Relaxed structures from a DFT study of the reaction Al(CH3)2Cl* → Al(CH3)2* + Cl* on Al-terminated Al3Ti(110) precovered with 8.6 Br per nm²

They can include metastable forms and reference structures, such as a clean host or a free molecule. Learned potentials proposed many of the starting structures, and made any amorphous part.

A slab (Al66Br12Ti18), relaxed in rev-vdW-DF2 with the first 48 atoms held:
96
Lattice="10.842 0 0 -2.7105 12.9145 0 0 0 27.5" pbc="T T F"
Al 1.355 2.152 6
Al 4.066 2.152 6
Al 6.776 2.152 6
Al 9.487 2.152 6
Al -1.355 6.457 6
Al 1.355 6.457 6
Al 4.066 6.457 6
Al 6.776 6.457 6
Al -1.355 10.762 6
Al 1.355 10.762 6
Al 4.066 10.762 6
Al 6.776 10.762 6
Al 0 0 7.355
Ti 2.711 0 7.355
Al 5.421 0 7.355
Ti 8.132 0 7.355
Ti 0 4.305 7.355
Al 2.71 4.305 7.355
Ti 5.421 4.305 7.355
Al 8.132 4.305 7.355
Al 0 8.61 7.355
Ti 2.711 8.61 7.355
Al 5.421 8.61 7.355
Ti 8.131 8.61 7.355
Al 1.355 2.152 8.71
Al 4.066 2.152 8.71
Al 6.776 2.152 8.71
Al 9.487 2.152 8.71
Al -1.355 6.457 8.71
Al 1.355 6.457 8.71
Al 4.066 6.457 8.71
Al 6.776 6.457 8.71
Al -1.355 10.762 8.71
Al 1.355 10.762 8.71
Al 4.066 10.762 8.71
Al 6.776 10.762 8.71
Ti 0 0 10.066
Al 2.711 0 10.066
Ti 5.421 0 10.066
Al 8.132 0 10.066
Al 0 4.305 10.066
Ti 2.71 4.305 10.066
Al 5.421 4.305 10.066
Ti 8.132 4.305 10.066
Ti 0 8.61 10.066
Al 2.711 8.61 10.066
Ti 5.421 8.61 10.066
Al 8.131 8.61 10.066
Al 6.782 6.452 11.349
Al 4.072 2.151 11.37
Al 9.486 2.171 11.397
Al -1.351 6.459 11.411
Al 1.338 6.487 11.398
Al 4.051 6.461 11.405
Al -1.357 10.706 11.405
Al 1.362 10.73 11.415
Al 4.05 10.754 11.38
Al 6.773 2.168 11.539
Al 6.76 10.747 11.538
Al 1.361 2.159 11.553
Ti -0.011 4.347 12.716
Ti 5.385 4.336 12.748
Ti 8.148 8.536 12.734
Ti 8.166 0.06 12.804
Al 8.134 4.378 12.79
Al 5.42 8.427 12.817
Ti 2.747 8.599 12.805
Al -2.683 12.847 12.809
Ti 0.042 12.888 12.765
Al 2.708 4.323 12.87
Al 0.002 8.616 12.886
Al 2.737 12.908 12.896
Al 4.022 2.153 13.909
Al 4.41 10.825 13.923
Al 6.753 6.361 14.033
Al 9.482 2.303 14.062
Al 1.367 6.462 14.108
Al -1.405 10.757 14.068
Al 1.364 10.797 14.115
Al -1.321 6.385 14.245
Al 4.077 6.394 14.215
Al 6.702 12.072 14.94
Al 0.925 3.603 15.013
Al 7.107 1.019 15.095
Br 7.543 9.501 15.178
Br 2.286 1.169 15.261
Br 5.592 3.231 15.348
Br 3.1 9.611 15.598
Br 7.856 6.089 16.207
Br 0.381 7.171 16.216
Br -0.126 10.742 16.192
Br 8.746 2.567 16.41
Br 4.208 6.455 16.569
Br 6.005 0.071 16.916
Br 7.389 12.321 17.126
Br 1.378 3.838 17.246
